Calculated properties

crystal; system; functional; remark; net spin moment, q = +1 [μB]; d_min(C–C) across the vacancy, q = +1 [Å]; highest Hirshfeld atomic spin density, on C, q = +1 [μB]
a Si vacancy near the interface of SiO2 on the polar faces of 4H-SiC (model 3); 0.6 Å into the 4H-SiC from interface 1, the Si face, (0001), of 4H-SiC against SiO2, at a site bonded to 3 C + 1 O; hybrid DFT (HSE06); "one site in one model; the defect moves or rebonds away from this site; its rebonding leaves an atom further out short of a bond; a broken-symmetry spin state"; 1; 1.47; 1.10